Calculated properties

Within r2SCAN+rVV10, the band of the O-H stretch of hydrogen-bonded OH bonded to Si (the lower in wavenumber of 2 such; one mode per cell) at the reacting site before the step (O)2Hf(NEtMe)2* + H2O → (O)2Hf(NEtMe)(OH)* + HNEtMe (earlier: Hf(NEtMe)4 binds at O-H and loses NEtMe as HNEtMe, then the grafted group loses NEtMe as HNEtMe to another O-H) on SiO₂ (amorphous, surface OH: 4.1 nm⁻²) (A_cell = 1.5 nm²) (remark: one small patch, and a learned potential made the glass) is found to have an average length of the bonds undergoing the stretching vibration of 0.977 Å, a Cartesian IFC between the bonded atoms in the bond direction of 42.3 eV/Å² and a dHB(H···O) of 1.79 Å.